According to hybrid DFT (HSE06), the cobalt interstitial in monoclinic zirconia (P2_1/c) has a shortest Co–O bond length, q = +3 of 1.81 angstrom, a shortest Co–O bond length, q = +2 of 1.87 angstrom, a shortest Co–O bond length, q = +1 of 1.99 angstrom, a shortest Co–O bond length, q = 0 of 1.92 angstrom and a shortest Co–O bond length, q = -1 of 1.87 angstrom.